{"formula": "Ru(0001), with a quarter layer of O in hcp hollows (2×2)", "case": "reaction Ru(EtCp)2 → C14H17Ru* + H* (by C-H scission, on the surface's metal atoms; Ru(EtCp)2 = bis(ethylcyclopentadienyl)ruthenium), 1.01 nm² cell, gas at 10 Pa", "xc": "transition-state theory on rev-vdW-DF2//r²SCAN+rVV10", "remark": "this method missed its lab check on sticking probabilities; assumes that the H is carried off; crowded by its periodic images", "log10 of the net rate per site in s⁻¹ at 150 °C, ignoring competing reactions": 4.2, "log10 of the net rate per site in s⁻¹ at 250 °C, ignoring competing reactions": 4.1, "log10 of the net rate per site in s⁻¹ at 350 °C, ignoring competing reactions": 4.1, "log10 of the net rate per site in s⁻¹ at 450 °C, ignoring competing reactions": 4.1}
{"formula": "gas-phase reaction Al(CH2CHCH2)Cl2 → AlHCl2 + CH2CCH2", "xc": "ωB97M(2)//PBE0-D3(BJ)", "remark": "the same calculation in ωB97M-V missed its lab check on main-group barriers; a bond opens before this saddle, over an unknown barrier", "ΔH‡_298 (single step) [kJ mol⁻¹]": 195.1}
{"formula": "SiO2 film on Si3N4", "case": "model's 2 Si atoms bonded to three N and one H in the amorphous Si3N4 in a stack", "xc": "PBEsol on HSE06 geometries", "remark": "atoms' shifts narrowly missed their lab check; one small model of the interface; the frozen core made Si's shifts 12% too large in test molecules", "mean initial-state ΔBE(Si 2p) relative to the a-Si3N4 interior average [eV]": -0.49, "minimum initial-state ΔBE(Si 2p) vs. mean line in the a-Si3N4 interior [eV]": -0.55, "highest initial-state Si 2p CLS from the average line in the interior of the amorphous Si3N4 [eV]": -0.42}
{"formula": "amorphous 3:1:2 indium-gallium-zinc oxide", "case": "In atom (bonded to 6 O at 2.07 to 2.25 Å), pristine, quenched model 5", "xc": "r²SCAN with semicore states", "remark": "such values missed their lab check, which had only other elements; a learned potential made the glass", "quadrupole coupling constant C_Q of ¹¹⁵In [MHz]": -215}